Computed values

SG4 run on Ba5La3S8 [R-3m], Cl substituting for S (next to 4 Ba and 2 La), 1 in 16 (remark: doubtful: it includes the strain energy of another functional's geometry) finished: substitution energy = 0.5 eV
r²SCAN run on ordered Hg0.5Zn0.5S0.5Se0.5 [Cm, #8], N_S (next to 1 Hg and 3 Zn), site fraction 1/9 finished: substitution energy = 3.4 eV
HSE06 run on V5Se4 [I4/m, #87], Sb_V (12-fold site), site fraction 1/15 finished: substitution energy = 3.4 eV
MS1 run on La2Ni4GeP3 [P-4m2], Sb substituting for Ge, 1 in 4 finished: substitution energy = 0.9 eV
LDA run on ordered In0.375Ga0.375Al0.25Sb [Cm, #8], Pb_Ga (site 1 of 3), site fraction 1/9 (remark: doubtful: it includes the strain energy of another functional's geometry) finished: substitution energy = 0.8 eV
HSE06 run on Pb7S3Se4 [Cm, #8], Te_Se (site 1 of 4), site fraction 1/12 (remark: doubtful: it includes the strain energy of another functional's geometry) finished: substitution energy = 0.5 eV
PET-OMAD-S (machine-learned potential) run on Sn2AsTe [P-3m1, #164], Se_Te (site 2 of 2), site fraction 1/9 finished: substitution energy = -0.2 eV
r²SCAN+SOC run on In2GaPAs2 [P1, #1], S_P, site fraction 1/6 (remark: doubtful: it includes the strain energy of another functional's geometry) finished: substitution energy = 0.2 eV
LDA run on delafossite AgGaO2 [R-3m, #166], H_O, site fraction 1/14 (remark: doubtful: it includes the strain energy of another functional's geometry) finished: substitution energy = 4.3 eV
r²SCAN run on Na3TeH [P63/mmc, #194], Se_Te, site fraction 1/6 finished: substitution energy = -0.1 eV
MACE-MPA-0 (machine-learned potential) run on L12 TiPd3, Ga_Ti, site fraction 1/8 finished: substitution energy = 0.2 eV
HSE06 run on ordered YSc1.5In1.5N4 [C2/m, #12], P_N (site 3 of 5), site fraction 1/16 finished: substitution energy = 2.4 eV
r²SCAN+SOC run on Ru2NiAgAl6 [C2, #5], Zn_Al (site 4 of 6), site fraction 1/18 (remark: doubtful: it includes the strain energy of another functional's geometry) finished: substitution energy = 0.8 eV
LDA run on P2WO8 [P-1, #2], S_O (site 4 of 6), site fraction 1/32 (remark: doubtful: it includes the strain energy of another functional's geometry) finished: substitution energy = 4.3 eV
r²SCAN+SOC run on ordered Si0.5Ge0.5 [Pmmn, #59], Ga_Si, site fraction 1/16 (remark: doubtful: it includes the strain energy of another functional's geometry) finished: substitution energy = 0.3 eV
HSE06 run on ZrAu [P4/nmm, #129], Pd_Au, site fraction 1/16 (remark: doubtful: it includes the strain energy of another functional's geometry) finished: substitution energy = -0.4 eV